DFT results

Al2GaScN4 (Cm, #8), uniaxial strain ∥ [010]: -3% by DFT-PBE -> me* 0.28 m₀
Zn2Na2CSe (P4mm, #99), uniaxial strain ∥ [110]: +1.5% by HSE06@PBE -> calculated minimum vertical band gap 1.256 eV